K2PtTeS (Imm2, No. 44) by r2SCAN+rVV10 => calculated least direct gap 1.81 eV, calculated band gap with spin-orbit coupling 1.11 eV
NaZn2GaS4 (I-42m, No. 121) by hybrid DFT (HSE06) => calculated least direct gap 3.34 eV, calculated band gap with spin-orbit coupling 3.33 eV
Fr2(HF2)F2 (P4/mmm, No. 123) by DFT (r2SCAN) => calculated least direct gap 2.45 eV, calculated band gap with spin-orbit coupling 2.35 eV
YAuSe2 (Ama2) by hybrid DFT (HSE06) => calculated least direct gap 1.61 eV, calculated band gap with spin-orbit coupling 1.50 eV, calculated least direct gap with spin-orbit coupling 1.57 eV
Mg2FeMoO6 (P1) by hybrid DFT (HSE06) => calculated least direct gap 1.42 eV
CaGa2TeO6 (C2/c) by hybrid DFT (HSE06) => calculated least direct gap 4.38 eV, calculated band gap with spin-orbit coupling 4.33 eV, calculated least direct gap with spin-orbit coupling 4.35 eV
BaTc(PO4)2 (C2/m, No. 12) by DFT (r2SCAN) => calculated least direct gap 2.00 eV
Na3Ca2PaSe6 (C2/m, No. 12) by hybrid DFT (HSE06) => calculated least direct gap 3.02 eV, calculated band gap with spin-orbit coupling 2.84 eV, calculated least direct gap with spin-orbit coupling 2.87 eV
LuBiO3 (C2/c, No. 15) by GW (G₀W₀@r2SCAN) => calculated least direct gap 4.80 eV, quasiparticle weight at valence top 0.77, quasiparticle weight at conduction bottom 0.82, calculated band gap with spin-orbit coupling 4.30 eV, calculated least direct gap with spin-orbit coupling 4.44 eV
BaV(SO4)2 (R-3, No. 148) by hybrid DFT (HSE06) => calculated least direct gap 4.79 eV
indium(III) fluoride (Pnma, No. 62) by hybrid DFT (HSE06) => calculated least direct gap 6.42 eV, calculated band gap with spin-orbit coupling 6.42 eV [observed: InF3 (R-3c): band gap = 8.2 eV]
FrSbF6 (R-3, No. 148) by hybrid DFT (HSE06) => calculated least direct gap 7.86 eV, calculated band gap with spin-orbit coupling 7.00 eV, calculated least direct gap with spin-orbit coupling 7.03 eV
C10H12S3 (C2/m, No. 12) by hybrid DFT (HSE06) => calculated least direct gap 2.74 eV, calculated band gap with spin-orbit coupling 2.70 eV
C14H12Br2O2 (P-1, No. 2) by hybrid DFT (HSE06) => calculated least direct gap 3.34 eV, calculated band gap with spin-orbit coupling 3.31 eV
protactinium(V) chloride (C2/c, No. 15) by hybrid DFT (HSE06) => calculated least direct gap 3.83 eV, calculated band gap with spin-orbit coupling 3.61 eV, calculated least direct gap with spin-orbit coupling 3.61 eV
Rb2Pt3US6 (Fmmm, No. 69) by hybrid DFT (HSE06) => calculated least direct gap 2.20 eV